Calculated properties

the yttrium magnesium silicide Y2Mg3Si2 in P-1 was studied in hybrid DFT (HSE06), where its calculated band gap equals 0.00 eV.